{"compound": "gas-phase ion-pair formation e⁻ + AlMe2(StBu) → AlMe(StBu)⁺ + CH3⁻ + e⁻", "method": "PBE0-D3(BJ)//ωB97X-D3(BJ)", "remark": "not checked against measurements", "thermochemical onset at 0 K [eV]": 9.42}